Simulation summary

## hydrogenated amorphous silicon carbonitride (SiCN:H) with 39% H (modelled as Si36N22C28H54), reaction Si-CH3 + HF → Si-F + CH4 of one molecule with one Si-CH3 bond, at one 1.85 Å bond picked for a low product, with the attacked Si bonded to 2 N and 2 C, and the leaving C to 3 H and 1 Si at angles of 108°, 110° and 114° to the bond
r²SCAN on r²SCAN+rVV10 geometries results
remark: not checked against measurements; the glass is a bond-switching model
pre-reactive complex energy relative to the separated reactants (free molecule and empty glass): 0.02 eV